Calculated properties

According to RPBE//r2SCAN+rVV10, the etch step *CoCl2 + *Cl → CoCl3(g) (the Co is an adatom, and takes Cl from the terrace) on Co(0001) with 7.1 Cl per nm² on its terrace (0.84 nm² cell) (remark: not checked against measurements; the open-shell product is less sure) has a ΔE_rxn (to separated products) of -0.27 eV, an energy to desorb the gaseous product of -0.24 eV and a desorption energy of the gaseous product from its lowest adsorbed form found of 0.40 eV.
At the scalar-relativistic ωB97M-V level, the Fe + Hg system (two neutral atoms in free space) (zero of energy at infinitely separated atoms, lowest electronic state obtained) (remark: not checked against measurements) shows a two-body interaction energy at 2.4 Å separation of 0.538 eV and a two-body interaction energy at 2.6 Å separation of 0.213 eV.
At the RPBE//r2SCAN+rVV10 level, the ligand transfer O* + CF4 → O-CF3* + F*, which hands F to a top Hf atom (originally bonded to 6 O) on bare monoclinic HfO2(-111) (1.31 nm² cell) (remark: not checked against measurements; the ligand ends on another atom) shows a ΔE (separated reactants → product, best site) of -1.38 eV.
At the ωB97M-V//PBE0-D3(BJ) level, gaseous IrBr (remark: spin-orbit coupling is treated only roughly) shows an energy of the broken-symmetry singlet relative to the triplet of 34.6 kJ/mol.
According to scalar-relativistic PBE0, an isolated pair of neutral Ga and Rb atoms (lowest electronic state found, head-on collision, by centre-of-mass energy) (remark: not checked against measurements) has a minimum internuclear distance at a collision energy of 1 eV of 2.330 angstrom, a minimum internuclear distance at a collision energy of 3 eV of 2.058 angstrom, a minimum internuclear distance at a collision energy of 10 eV of 1.704 angstrom, a minimum internuclear distance at a collision energy of 30 eV of 1.390 angstrom, a minimum internuclear distance at a collision energy of 100 eV of 1.074 angstrom and a minimum internuclear distance at a collision energy of 300 eV of 0.823 angstrom.
According to r²SCAN, interstitial H in non-crystalline In-Ga oxide of metal ratio In:Ga = 1:1 (charge +1, H bonded to an O whose In neighbours lie at 2.13 and 2.13 Å, next O at 1.79 Å from the H) (remark: a learned potential made the glass; this method's wavenumbers just missed their lab check) has a harmonic ν(O-H) of 3381 cm⁻¹, a bond length d(O-H) of 0.982 angstrom and a net atomic charge of H from Bader analysis of 0.63 e.
According to r2SCAN+rVV10, the reaction [C4H9S]* + HfCp2Cl2 → Cl* + [C4H9S]Hf(C5H5)2Cl (HfCp2Cl2 = dichlorobis(cyclopentadienyl)hafnium) at a full inhibitor layer of butanethiol (bound by BuSH → C4H9S* + ½ H2; 6.1 per nm²), less one molecule per cell, on bare Cu(111) surface (1.48 nm² supercell) (remark: not checked against measurements; an inhibitor lifts off the surface, over an unknown barrier; from a constrained structure, not a true saddle) has a TS energy relative to separated reactants of 2.63 eV and an activation barrier relative to the adsorbed state of 3.26 eV.
According to HSE06 (partly with r2SCAN force constants) + T-matrix and Boltzmann transport, an iron-for-boron substitution (FeB) in c-BN (charge q = 0, 2S = 5, n_def = 1×10²⁰ cm⁻³) (remark: the same calculation in r2SCAN missed its lab check; leaves out scattering by the defect's spin or reorientation) has a 200 K lattice thermal conductivity of 577 W m-1 K-1, a 400 K lattice thermal conductivity of 324 W m-1 K-1 and a 600 K lattice thermal conductivity of 276 W m-1 K-1.